Computed values

We ran r²SCAN+U on Ba3TiMo2O9 (C2) and found that its Pugh's ductility index (B/G) is 1.70, its speed of sound (longitudinal) is 6.77 km s⁻¹, its shear-wave speed c_s is 3.89 km s⁻¹, its Debye sound velocity v_D is 4.32 km s⁻¹, its Debye characteristic temperature is 542 K and its lower limit of lattice thermal conductivity is 1.4 W/(m K). We ran r²SCAN+SOC on AlCrSe3 (P2_1/m) and found that its MCA constant is 0.020 MJ/m³ and its magnetocrystalline anisotropy energy is 0.015 meV per magnetic atom. We ran r²SCAN+rVV10 on LiPtBr4 (P2_1/c) and found that its formation enthalpy is -0.8 eV/atom. We ran r²SCAN on YTh2B6C3 (P6/mmm) and found that its Y 4d PDOS at E_F (states/eV/Y atom) is 0.39, its Th 6d PDOS at E_F (states/eV/Th atom) is 0.20, its Th 5f PDOS at E_F (states/eV/Th atom) is 0.28, its B 2p PDOS at E_F (states/eV/B atom) is 0.11 and its C 2p PDOS at E_F (states/eV/C atom) is 0.18. We ran r²SCAN on A15 Mo3Ge (Pm-3n) and found that its mean net atomic charge of Mo from Bader analysis is 0.21 e and its mean net atomic charge of Ge from Bader analysis is -0.63 e. When KCuPuS3 (Cmcm) is calculated with r²SCAN, the barycentre of the filled part of the Pu 5f band referenced to the valence band edge E_v is -1.45 eV, the S 3p orbital occupancy per atom is 4.7 and the barycentre of the filled part of the S 3p band referenced to the valence band edge E_v is -2.81 eV. When HfIr2 (I41/amd) is calculated with r²SCAN, the DOS at E_F is 0.54 per eV per atom. We ran r²SCAN on LaRh2GeP (P4/nmm) and found that its ρλ figure of merit along the worst transport axis is 39.5 ×10⁻¹⁶ Ω m². When C12H12AgK5N2O22S4 (P-1) is calculated with HSE06, the theoretical smallest valence-to-conduction band separation at the same k-point is 2.85 eV and the theoretical E_g (with SOC) is 2.84 eV. We ran r²SCAN on Mg2Ti3VS8 (Cm) and found that its C44 is 24.1 GPa, its C55 is 24.1 GPa, its C66 is 34.4 GPa, its C15 is -11.1 GPa, its C25 is 9.1 GPa and its C35 is -1.8 GPa. When Sc3Sn5 (Fddd) is calculated with r²SCAN, the DOS at E_F with SOC is 0.45 per eV per atom. We ran r²SCAN+rVV10 on Rb2MgPu2Se6 (C2/m) and found that its conduction-band density-of-states effective mass is 12 m₀, its effective DOS N_c (T = 300 K) is 1.1e+21 cm⁻³, its splitting between the lowest CB and the next like-spin CB is 0.00 eV, its separation between E_c↑ and E_c↓ is 1.39 eV, its effective mass of a hole (m*_h) is 3.0 m₀ and its hole density-of-states effective mass is 2.3 m₀.